Calculated properties

At the r2SCAN level, ScRh4CuAl2 in P4/mmm shows a mean imaginary part of the interband dielectric function from 800 to 2500 nm of 28.